1. germania (P4_2/mnm, tetragonal), Au interstitial migration, rutile, charge state +3: r2SCAN meta-GGA migration energy along [0 0 1] 0.73 eV, upper limit of the migration energy for three-dimensional diffusion 1.57 eV
2. germanium, Zn interstitial migration, diamond-cubic, charge state +2: r2SCAN meta-GGA three-dimensional diffusion barrier 0.18 eV
3. TiO2 (P42/mnm), Ta migration by the vacancy mechanism, rutile, on Ti's site, paired with a vacancy of Ti, charge -3: HSE06 hybrid DFT migration energy along [0 0 1] 2.08 eV, highest transition-state energy among solute hops 2.08 eV
4. gallium(III) oxide, Na interstitial migration, β-phase, charge state +1: HSE06 hybrid DFT (remark: this method missed its lab check) migration energy along the [0 1 0] direction 0.37 eV
5. gallium antimonide (F-43m, cubic), Au interstitial migration, zinc-blende, charge state +1: HSE06 hybrid DFT three-dimensional migration energy 0.32 eV
6. orthorhombic calcium metatantalate, Ca diffusion via vacancies, ion charge: 2, path: the easiest: r2SCAN on a learned potential's paths migration barrier 3.06 eV
7. boron arsenide (F-43m, cubic), H interstitial migration, zinc-blende, charge state +1: HSE06 hybrid DFT three-dimensional migration energy 0.73 eV
8. orthorhombic calcium titanate (Pnma, orthorhombic), O diffusion via vacancies, ion charge: -2, path: the easiest: r2SCAN on a learned potential's paths migration barrier 0.40 eV